{"formula": "CoAlCrBSe6", "sg": "C2/m, No. 12", "xc": "r²SCAN+rVV10", "formation energy [eV atom⁻¹]": -0.51}
{"formula": "Mg2FeInMo2O8", "sg": "Imm2, No. 44", "xc": "r²SCAN+U", "formation energy [eV atom⁻¹]": -2.21}
{"formula": "Cu2TaO3", "sg": "Cmcm, No. 63", "xc": "r2SCAN", "formation energy [eV atom⁻¹]": -1.76}
{"formula": "La2Ge2VN5", "sg": "Cc, No. 9", "case": "spin-restricted", "xc": "r2SCAN", "formation energy [eV atom⁻¹]": -0.95}
{"formula": "Fr5InTe4", "sg": "I222, No. 23", "xc": "r²SCAN+rVV10, harmonic", "minimum optical phonon frequency at q = 0 (r2SCAN, imaginary given as negative) [1/cm]": 25, "r2SCAN wavenumber of the highest optical mode at Γ excluding the non-analytical term [1/cm]": 157, "lowest phonon frequency at cell-doubling wave vectors from r2SCAN (negative values denote imaginary modes) [1/cm]": -8, "wavenumber of the largest imaginary mode at the r²SCAN level (written as negative, 0 if absent) [1/cm]": -8, "r²SCAN maximum phonon frequency ω_max [1/cm]": 166}
{"formula": "Al2SnO5", "sg": "Cmcm, No. 63", "xc": "r²SCAN+rVV10", "calculated E_g (direct) [eV]": 4.12}
{"formula": "ZnGaPO", "sg": "P21/c", "xc": "r²SCAN+rVV10", "crystallographic density D_x [g cm⁻³]": 4.68, "energy above the convex hull of competing phases [meV per atom]": 81, "atomization energy per atom [eV atom⁻¹]": 3.81}
{"formula": "Hf2CuSi3", "sg": "P-4m2, No. 115", "xc": "r2SCAN", "V/N [Å3/atom]": 15.3}